Simulation summary

When Mo3N4Te7I4 in P1 is calculated with r²SCAN+rVV10, the calculated smallest valence-to-conduction band separation at the same k-point is 0.80 eV. When SnRuLa in C2/m is calculated with r²SCAN, the net magnetic moment μ is 0.0 μB per atom. We ran r²SCAN+rVV10 on Mo9Ba4S22 in Cm and found that its shear modulus is 21 GPa and its elastic modulus is 56 GPa. When CeNiGa in P-62m is calculated with r²SCAN, the formation energy is -0.6 eV per atom. We ran PBE on MgY3H4 in P-3m1 and found that its formation energy is -0.5 eV per atom. When In3ZnMg2Ce in Fmm2 is calculated with PBE, the V/N is 24 Å3/atom. When VTaF7 in Cmcm is calculated with r²SCAN+U, the calculated smallest valence-to-conduction band separation at the same k-point is 0.93 eV. When MnCuRbS2 in I-4m2 is calculated with r²SCAN, the max. atomic moment is 3.97 μB, the net magnetization is 0.00 T and the energy gain of the FM state over the most stable alternative spin configuration is -156 meV per magnetic atom. We ran PBE on thortveitite-type Mn2P2O7 in C2/m and found that its net magnetic moment μ is 0.0 μB per atom. When RbCuO in I4/mmm is calculated with HSE06, the calculated smallest valence-to-conduction band separation at the same k-point is 2.75 eV. When ZnIrF7 in P-1 is calculated with r²SCAN, the V/N is 15 Å3/atom. When NaLaCrOsO6 in P21 is calculated with r²SCAN+U, the mass per unit volume is 7.17 g/cm³ and the energy relative to competing phases is 16 meV/atom.